DFT results

trigonal Hf3S5Te (No. 156), Bi replacing Te, substituted fraction x = 1/4 | rVV10 (remark: doubtful) | mean density of states in a window of roughly ±0.4 eV centred on EF: 0.253 states/eV per atom